Formula & Space group & Case & Method & Remark & Result \\
\hline
beta-Si3N4 & P63/m & Mg on Si's site next to a vacancy of N, on the N site with 3 Si neighbours at a mean 1.73 Å, net spin 1 μB at charge 0 and 0 μB at charge -1 & DD-r²SCAN + one-dimensional multiphonon theory with HSE06 coupling & one charge is never the lowest (negative U); from an extrapolated curve; near or past the s-wave limit, so it only shows fast capture; such values missed their lab check badly, and real capture can be far faster & direct NMP hole capture cross section, 300 K, charge state -1 1.1e-13 cm² \\
4H-SiC & P6$_{3}$mc, hexagonal & Co interstitial defect (Co$_{i}$), N↑ − N↓ equivalent to 1 μB at q = 0 and 0 μB at q = -1 & HISS + one-dimensional multiphonon theory with HSE06 coupling & one charge is never the lowest (negative U); other routes probably dominate; such values missed their lab check badly, and real capture can be far faster & electron trapping cross-section at 300 K, direct multiphonon mechanism, trap charge 0 before capture 3.6e-18 cm² \\
wurtzite GaN & P6$_{3}$mc, hexagonal & Mn at the Ga position (MnGa), N↑ − N↓ equivalent to 3 μB at q = +1 and 4 μB at q = 0 & r²SCAN + one-dimensional multiphonon theory with HSE06 coupling & from an extrapolated curve; such values missed their lab check badly, and real capture can be far faster & direct NMP hole capture cross section, 300 K, charge state 0 1.4e-14 cm² \\
baddeleyite-type HfO$_{2}$ & - & H-N pair (H$_{i}$–N$_{i}$), spin magnetic moments of 1 and 0 μB in charge states -1 and -2, respectively, metastable in charge state -2 & DD-r²SCAN + one-dimensional multiphonon theory with HSE06 coupling & one charge is never the lowest (negative U); the same atoms are lower as another defect; the host also self-traps holes; from an extrapolated curve; other routes probably dominate; near or past the s-wave limit, so it only shows fast capture; depends on where the coupling is taken; such values missed their lab check badly, and real capture can be far faster & direct NMP hole capture cross section, 300 K, charge state -2 2e-19 cm² \\
diamond cubic Si & Fd-3m & As on Si's site next to interstitial C, net spin 1 μB at charge 0 and 0 μB at charge -1 & HISS + one-dimensional multiphonon theory with HSE06 coupling & it has rearranged away from the named sites; other routes probably dominate; such values missed their lab check badly, and real capture can be far faster & electron trapping cross-section at 300 K, direct multiphonon mechanism, trap charge 0 before capture 8.2e-16 cm² \\
Ga1 In1 O4 Zn1 & P2/m, monoclinic & Li-vacancy pair (LiZn–VIn), ordered cation arrangement, at the In site with 6 O nearest neighbours, mean distance 2.19 Å, net magnetization 2 μB in charge state -2 and 1 μB in charge state -3 & DD-r²SCAN + one-dimensional multiphonon theory with HSE06 coupling & one charge is never the lowest (negative U); the pair isn't bound at some charges; from an extrapolated curve; near or past the s-wave limit, so it only shows fast capture; such values missed their lab check badly, and real capture can be far faster & direct NMP hole capture cross section, 300 K, charge state -3 6.2e-16 cm² \\
monoclinic ZrO$_{2}$ & - & Ru at the Zr position (RuZr), N↑ − N↓ equivalent to 1 μB at q = -1 and 0 μB at q = -2 & DD-r²SCAN + one-dimensional multiphonon theory with HSE06 coupling & depends on where the coupling is taken; such values missed their lab check badly, and real capture can be far faster & electron trapping cross-section at 300 K, direct multiphonon mechanism, trap charge -1 before capture 1.6e-21 cm² \\
beta-Ga2O3 & C2/m & Hg on Ga's site, on the Ga site with 6 O neighbours at a mean 2.00 Å, net spin 1 μB at charge 0 and 0 μB at charge -1 & HISS + one-dimensional multiphonon theory with HSE06 coupling & depends on where the coupling is taken; such values missed their lab check badly, and real capture can be far faster & electron trapping cross-section at 300 K, direct multiphonon mechanism, trap charge 0 before capture 7.9e-24 cm² \\